- one Sc atom on free-standing monolayer 1H-WS2 with O in place of one S of the upper face, at the transition state for passing through: r²SCAN+rVV10 height relative to the layer mid-plane (negative below) -0.51 Å, net atomic charge of Sc from Bader analysis 1.55 e, m<sub>Hirshfeld</sub>(Sc) 0.23 μB, total magnetic moment 1 μB, nearest-neighbor Sc–O distance 1.97 Å, nearest-neighbor Sc–S distance 2.30 Å
- single Sr atom on suspended single-layer GaSe with one V_Se in the top face, where it lands from above: r²SCAN+rVV10 (remark: this method missed its lab check) height relative to the layer mid-plane (negative below) 3.72 Å
- Zr adatom on a free-standing 1T-ZrS<sub>2</sub> monolayer containing a single top-layer S vacancy, where it lands from above: r²SCAN+rVV10 (remark: this method missed its lab check) height relative to the layer mid-plane (negative below) 2.33 Å